## Pb1 Se5 Zn4 (space group I4̄m2)
MS2 results
harmonic mean of the directional hole effective masses: 0.299 m₀

## Au1 F1 Pb1 Te1 (space group P4/nmm)
DFT-r2SCAN results
harmonic mean of the directional hole effective masses: 0.614 m₀
Voigt–Reuss–Hill shear modulus: 20.42 GPa
E_VRH: 55.21 GPa
second-order elastic constant C11: 101.7 GPa
second-order elastic constant C12: 43.98 GPa